{"compound": "B2CS", "space_group": "I-42d", "system": "(110)-oriented surface, 7.3 Å film", "method": "DFT-HSE06", "ionization potential (IP) [eV]": 5.5}
{"compound": "ZrS2I2", "space_group": "C2/m", "system": "2D slab, 2 layers", "method": "r2SCAN+D3(BJ)", "ionization potential (IP) [eV]": 6.3}
{"compound": "Ba2InO3Cl", "space_group": "P4/nmm", "system": "(100)-oriented surface, 10.5 Å film", "method": "r2SCAN+D3(BJ)+SOC", "ionization potential (IP) [eV]": 4.6}
{"compound": "PdSeO3", "system": "neutral Se vacancy in a sheet, 40-atom cell", "method": "HISS", "remark": "doubtful", "ionization potential (IP) [eV]": 7.2}
{"compound": "LaAgOSe", "space_group": "P4/nmm", "system": "(100)-oriented surface, 4.1 Å film", "method": "DFT-PBEsol", "ionization potential (IP) [eV]": 4.5}
{"compound": "ordered Hf0.5Ti0.5SiO4", "space_group": "Immm", "system": "(001)-oriented surface, 9.6 Å film", "method": "DFT (LDA)", "ionization potential (IP) [eV]": 7.3}
{"compound": "ordered Cd0.8Zn0.2Se0.2Te0.8", "space_group": "Cm", "system": "(010)-oriented surface, 4.5 Å film", "method": "DFT-r2SCAN", "ionization potential (IP) [eV]": 5.7}
{"compound": "BaTiS4", "space_group": "C2/c", "system": "(001)-oriented surface, 11.1 Å film", "method": "DFT-PBEsol", "ionization potential (IP) [eV]": 5.2}